Computed values

crystal	symmetry	system	method	result
LaAg7Al6O14	R-3, rhombohedral	-	r2SCAN meta-GGA	ΔHf -2.11 eV per atom
Na2Pb2TeSe2	R-3m, rhombohedral	-	r2SCAN+rVV10	calculated lowest direct bandgap 1.59 eV
Cs2RbPd3In5	P-3m1, trigonal	-	r2SCAN+rVV10	ΔHf -0.36 eV per atom
Mg2CdTe3	Cc	-	r2SCAN+rVV10	Wulff area fraction of the main facet family 33 %; Wulff crystal sphericity 0.90
Ir2CuP2Cl	I4/mmm	-	r2SCAN meta-GGA	mean atomic volume 17.8 Å^3/atom
Y3Zr2Sn2Sb	P4/nmm	(001) surface	r2SCAN meta-GGA	work function 3.89 eV
PoO(TeO3)	Pnma, orthorhombic	-	r2SCAN+rVV10	net magnetization 0.00 μB per atom
Lu6PtGe2Si8	Pmm2	compare: mixture	PBEsol against the same mixture relaxed again	PBEsol energy relative to the mixture of competing phases 20 meV per atom